{"compound": "ordered Sn0.25Si0.25Ge0.5 (10-10)", "space_group": "P6_3mc", "system": "3.6 Å layer with hydrogen surface passivation", "method": "GGA-PBEsol", "ionization energy [eV]": 4.80}
{"compound": "rutile GeO2", "space_group": "P42/mnm", "system": "(101) surface, 7.3 Å film", "method": "TPSS", "remark": "doubtful: it includes the strain energy of another functional's geometry", "surface energy [J/m²]": 1.75}
{"compound": "In2AlP3", "space_group": "P3m1", "method": "DFT-LDA", "theoretical widest gap near the Fermi level [eV]": 0.846, "theoretical gap between filled and empty levels [eV]": 0.846}
{"compound": "rock-salt ZrN", "space_group": "Fm-3m", "system": "neutral Zr vacancy, 32-atom cell", "method": "GGA-PBE", "density of states within about 0.4 eV of the Fermi level [states/eV per atom]": 0.327}
{"compound": "beta-germanium(IV) nitride (0001)", "space_group": "P6_3/m", "system": "7.8 Å thick", "method": "PET-MAD-S 1.6 (machine-learned potential)", "surface energy [J/m²]": 2.27}
{"compound": "ordered PbSe0.25S0.75", "space_group": "Pm-3m", "method": "GGA-PBE", "density [g/cm³]": 7.489, "mean distance to the nearest neighbour [Å]": 3.030, "lattice constant a [Å]": 6.061, "mean distance from S to its 6 nearest neighbours [Å]": 3.030, "mean distance from Se to its 6 nearest neighbours [Å]": 3.030}
{"compound": "Hf2SSe2Te", "space_group": "P3m1", "system": "neutral Te vacancy, under +1.2% of biaxial strain in the (0001) plane (on the ordered crystal's own axes), 24-atom cell", "method": "LAK", "remark": "doubtful", "density of states within about 0.4 eV of the Fermi level [states/eV per atom]": 0.289}
{"compound": "PtPdCo2Si4", "space_group": "Pm", "method": "GGA-PBE", "density of states within about 0.4 eV of the Fermi level [states/eV per atom]": 0.286}
{"compound": "NaTl", "space_group": "Pm-3m", "system": "(110) surface, 13.6 Å film", "method": "GGA-PBE", "work function [eV]": 3.03}
{"compound": "cadmium hafnate", "space_group": "R3c", "method": "GGA-PBEsol", "lattice constant a [Å]": 5.522, "lattice constant c [Å]": 14.32}
{"compound": "Ba4GeBr4", "space_group": "P-43m", "system": "S substituting for Br (site 2 of 2), 25% S", "method": "r²SCAN", "net spin moment of the cell [μB]": 1, "largest spin moment on one atom [μB]": 0.283}
{"compound": "MnP2SnS6", "system": "sheet", "method": "DFT-LDA", "remark": "doubtful", "electron effective mass [electron masses]": 3.89}